Zr2PdGa3(010) surface (space group Cm, no. 8) / r²SCAN / electron work function 4.4 eV
TaMo(010) surface (space group Cmmm, no. 65) / r²SCAN / electron work function 4.8 eV
Ag5Ga2(11-3) surface (space group C2/c, no. 15) / r²SCAN / electron work function 4.4 eV
Co2ZnSi (space group P4/mmm), (103) surface, no spin / GGA-PBEsol / electron work function 4.7 eV
Ru2TiGe(331) surface (space group Fm-3m, no. 225) / r2SCAN+rVV10 / electron work function 4.4 eV
ZrTc2(21-30) surface (space group P63/mmc, no. 194) / GGA-PBEsol / electron work function 4.1 eV
Th2Al (space group I4/mcm), (112) surface / r2SCAN+rVV10 / electron work function 3.4 eV
Hf6CoAl2(10-10) surface (space group P-62m, no. 189), treated as non-magnetic / r²SCAN / electron work function 4.1 eV